According to HSE06 on r²SCAN geometries, an O atom (neighbours In at 2.06 Å (which has 4 O), In at 2.06 Å (4 O), In at 2.39 Å (6 O); 3.32 Å from the defect) at interstitial H (charge -1; as H on metal; nearest metals Ga at 1.8 Å, In at 1.8 Å, In at 2.9 Å, Ga at 3.0 Å and Ga at 3.3 Å) in amorphous indium gallium oxide with an atomic In:Ga ratio of 2:1 (remark: such values missed their lab check; a learned potential made the glass; usually not the lowest form at this charge) has an oxygen-17 quadrupolar coupling C_Q of 6.27 MHz and an electric field gradient asymmetry parameter of 0.70.

According to r2SCAN, an O atom (bonded to 1 In, 1 Ga and 1 Zn; 3.20 Å from the defect) at an O vacancy holding two H (charge +2; as one H on metal and a hydroxyl; the missing O was bonded to 1 In, 1 Ga and 1 Zn; nearest metals Zn at 1.9 Å, In at 2.1 Å, Ga at 2.7 Å, Zn at 3.4 Å and Zn at 3.4 Å) in low-density a-InGaZnO4 model with ρ = 5.53 g·cm⁻³ (remark: such values missed their lab check; a learned potential made the glass) has an oxygen-17 quadrupolar coupling C_Q of 5.69 MHz and an electric field gradient asymmetry parameter of 0.73.

According to LAK on r²SCAN geometries, an O atom (bonded to 3 In; 3.19 Å from the defect) at an O vacancy (charge 0; the missing O was bonded to 2 In and 1 Zn; nearest metals In at 1.7 Å, In at 1.9 Å, Zn at 2.1 Å, In at 3.4 Å and In at 3.5 Å) in amorphous multicomponent oxide with In, Ga and Zn cations in a mole ratio of 10:1:1 (remark: such values missed their lab check; a learned potential made the glass; it may ionize in a larger cell) has an oxygen-17 quadrupolar coupling C_Q of -3.49 MHz.

According to r2SCAN, an O atom (bonded to 1 In, 1 Ga and 1 Zn; 3.51 Å from the defect) at interstitial H (charge -1; as H on metal; nearest metals In at 1.8 Å, In at 2.1 Å, Ga at 3.3 Å, Zn at 3.4 Å and In at 3.6 Å) in amorphous multicomponent oxide with In, Ga and Zn cations in a mole ratio of 2:2:1 (remark: such values missed their lab check; a learned potential made the glass; usually not the lowest form at this charge) has an oxygen-17 quadrupolar coupling C_Q of 5.77 MHz and an electric field gradient asymmetry parameter of 0.12.

At the r2SCAN level, an O atom (bonded to 1 In and 3 Zn; 3.98 Å from the defect) at interstitial H (charge -1; as H on metal; nearest metals Zn at 1.7 Å, In at 2.0 Å, Zn at 3.0 Å, In at 3.0 Å and Zn at 3.5 Å) in amorphous multicomponent oxide with In, Ga and Zn cations in a mole ratio of 2:1:3 (remark: such values missed their lab check; a learned potential made the glass; usually not the lowest form at this charge) shows an oxygen-17 quadrupolar coupling C_Q of 3.10 MHz and an electric field gradient asymmetry parameter of 0.51.

At the r2SCAN level, an O atom (bonded to 4 Zn; 3.18 Å from the defect) at an O vacancy holding one H (charge +1; as H on metal; the missing O was bonded to 4 Zn; nearest metals Zn at 2.0 Å, Zn at 2.0 Å, Zn at 2.0 Å, Zn at 3.0 Å and Zn at 3.4 Å) in amorphous In-Ga-Zn oxide (In:Ga:Zn = 1:1:4) (remark: such values missed their lab check; a learned potential made the glass) shows an oxygen-17 quadrupolar coupling C_Q of -1.83 MHz and an electric field gradient asymmetry parameter of 0.51.

At the LAK on r²SCAN geometries level, an O atom (bonded to 2 Ga and 1 Zn at 1.84 to 2.01 Å) in amorphous gallium zinc oxide with an atomic Ga:Zn ratio of 2:1 (defect-free, melt-quenched sample 2) (remark: such values missed their lab check; a learned potential made the glass) shows an oxygen-17 quadrupolar coupling C_Q of 5.01 MHz.

At the r2SCAN level, an O atom (bonded to 2 In and 1 Ga at 1.91 to 2.15 Å) in amorphous In-Ga oxide (In:Ga = 3:1) (defect-free, quenched sample 1) (remark: such values missed their lab check; a learned potential made the glass) shows an oxygen-17 quadrupolar coupling C_Q of -4.25 MHz and an electric field gradient asymmetry parameter of 0.88.

According to r2SCAN, an O atom (bonded to 2 In and 1 Ga; 2.72 Å from the defect) at interstitial H (charge -1; as H on metal; nearest metals Zn at 1.9 Å, In at 2.0 Å, In at 2.2 Å, Zn at 3.2 Å and Ga at 3.3 Å) in amorphous In-Ga-Zn oxide (In:Ga:Zn = 5:1:6) (remark: such values missed their lab check; a learned potential made the glass; usually not the lowest form at this charge) has an oxygen-17 quadrupolar coupling C_Q of 5.10 MHz and an electric field gradient asymmetry parameter of 0.40.

According to LAK on r²SCAN geometries, an O atom (bonded to 1 In and 2 Ga; 2.78 Å from the defect) at interstitial H (charge -1; as H on metal; nearest metals Zn at 1.9 Å, In at 1.9 Å, Ga at 2.6 Å, In at 2.8 Å and Zn at 2.8 Å) in amorphous In-Ga-Zn oxide (In:Ga:Zn = 1:3:2) (remark: such values missed their lab check; a learned potential made the glass; usually not the lowest form at this charge; includes a lasting rearrangement of the glass) has an oxygen-17 quadrupolar coupling C_Q of -3.89 MHz.

According to r2SCAN, an O atom (bonded to 2 Ga and 1 Zn; 2.98 Å from the defect) at an O vacancy holding one H (charge +1; as H on metal; the missing O was bonded to 3 Ga; nearest metals Ga at 1.7 Å, Ga at 2.0 Å, Ga at 2.7 Å, Zn at 3.2 Å and Zn at 3.2 Å) in amorphous gallium zinc oxide with an atomic Ga:Zn ratio of 1:1 (remark: such values missed their lab check; a learned potential made the glass) has an oxygen-17 quadrupolar coupling C_Q of 4.83 MHz and an electric field gradient asymmetry parameter of 0.46.

At the LAK on r²SCAN geometries level, an O atom (bonded to 1 In and 2 Ga at 1.82 to 2.21 Å) in amorphous multicomponent oxide with In, Ga and Zn cations in a mole ratio of 2:1:1 (defect-free, melt-quenched sample 1) (remark: such values missed their lab check; a learned potential made the glass) shows an oxygen-17 quadrupolar coupling C_Q of 4.90 MHz.